First-principles data

| formula | symmetry | theory | result | experimental value |
|---|---|---|---|---|
| Cs3ScU2Te6 | C2/m | r²SCAN+rVV10 | minimum Sc–Te interatomic distance 3.00 angstrom; minimum U–Te interatomic distance 3.18 angstrom; minimum Cs–Te interatomic distance 3.74 angstrom | - |
| PdAu2Zn6 | Immm | DFT (r2SCAN) | ε″ (interband, 3 eV) 6.5; ε″ (interband, 5 eV) 4.8 | - |
| RaAcCuTe3 | Cmcm | r²SCAN+rVV10 | minimum Cu–Te interatomic distance 2.66 angstrom; minimum Ac–Te interatomic distance 3.22 angstrom; minimum Ra–Te interatomic distance 3.57 angstrom | - |
| C4H8N2O3 | P21 | r²SCAN+rVV10 | average QTAIM charge of C 0.90 e; average QTAIM charge of H 0.35 e; average QTAIM charge of O -1.28 e; average QTAIM charge of N -1.27 e | - |
| Ga2TeSeS | Cc | r²SCAN+rVV10 | elastic constant C44 19.1 GPa; elastic constant C55 18.9 GPa; elastic constant C66 19.3 GPa; elastic constant C15 -3.0 GPa; elastic constant C25 0.1 GPa; elastic constant C35 -3.9 GPa | - |
| Co3NiPt4 | I4/mmm | DFT (r2SCAN) | average QTAIM charge of Co 0.60 e; average QTAIM charge of Ni 0.36 e; average QTAIM charge of Pt -0.54 e | - |
| calcium silicon nitride (CaSiN2) | I-42d | DFT (r2SCAN) | valence-band hole effective mass within the ab plane 1.2 m_e; hole eff. mass (c direction) 5.9 m_e | - |
| OsSb2 | Pnnm | r²SCAN with spin–orbit coupling | r2SCAN band gap with spin-orbit coupling 0.57 eV | band gap 0.2 eV |
| Mg3MoN4 | Pmn21 | r²SCAN with spin–orbit coupling | valence-band spin splitting 0.00 meV; SOC-induced conduction-band spin splitting 0.00 meV | - |
| La4Cu3Ge | Pmm2 | DFT (r2SCAN) | 5d-projected electron count per La site in the occupied bands 2.3; band center ε_5d − EF of occupied La states -1.63 eV; 4f-projected electron count per La site in the occupied bands 0.1; band center ε_4f − EF of occupied La states -1.33 eV; 3d-projected electron count per Cu site in the occupied bands 9.7; band center ε_3d − EF of occupied Cu states -3.20 eV | - |
| LaAgSi2 | Cmcm | DFT (r2SCAN) | mean interband ε″ (800–2500 nm) 31 | - |
| WMn3Pt12 | P4/mmm | DFT (r2SCAN) | average QTAIM charge of W 1.45 e; average QTAIM charge of Mn 1.12 e; average QTAIM charge of Pt -0.40 e | - |